reaction Ru(CH2CHCHCH2)(PhEt)* → Ru(CH2CHCHCH)(PhEt)* + H* on Ru(10-15) precovered with 1.2 PhEt per nm², 1.69 nm² cell, PhEt: ethylbenzene
functional: harmonic transition-state theory on optB88-vdW//rev-vdW-DF2
remark: the same calculation in rev-vdW-DF2 missed its lab check on clean surfaces' barriers; may be too fast, as any rise to the separated fragments isn't counted
log10 of the reaction probability per collision from the gas (300 °C, if the layer doesn't block it): 0.0

reaction MoH2Cp2* → MoHCp2* + H* on Mo(321) precovered with 10.8 H per nm², in-plane cell area 1.67 nm²
functional: harmonic transition-state theory on rev-vdW-DF2
remark: this method missed its lab check on clean surfaces' barriers; may be too fast, as any rise to the separated fragments isn't counted
log10 of the reaction probability per collision from the gas (300 °C, if the layer doesn't block it): 0.0

elementary step CH₃OH* → CH₃O* + H* on Rh(211) precovered with 1.7 cyclopentadienyl groups per nm², in-plane cell area 1.78 nm²
functional: harmonic transition-state theory on optB88-vdW//rev-vdW-DF2
remark: the same calculation in rev-vdW-DF2 missed its lab check on clean surfaces' barriers; the search may have missed a lower arrangement of the layer; any barrier to entering the layer is left out
log10 of the reaction probability per collision from the gas (300 °C, if the layer doesn't block it): -0.9

reaction Ir(acac)(CO)2* → Ir(CH3C(O)CC(CH3)O)(CO)2* + H* on Ir(211) precovered with 5.5 H per nm², 1.82 nm² cell, acac: acetylacetonate
functional: harmonic transition-state theory on RPBE//rev-vdW-DF2
remark: the barrier may be far too high, as the path may not begin at the reactant's lowest pose; may be too fast, as any rise to the separated fragments isn't counted
log10 of the reaction probability per collision from the gas (300 °C, if the layer doesn't block it): -5.6